Computed values

When P substituting for O (site 1 of 3) in HfTi3O8 in C222 (1 in 24) is calculated with MACE-MPA-0+D3(BJ) (machine-learned potential), the substitutional energy is 7.2 eV.